First-principles data

formula  space group  case  functional  remark  Δr(Pt, nearest ideal Ni site) [Å]
NiSi2  Fm-3m, No. 225  added Pt atom, Ni-site kick-out, with the displaced Ni kept in the cell  DFT (r2SCAN)  the real crystal may never be dilute in its defects  0.05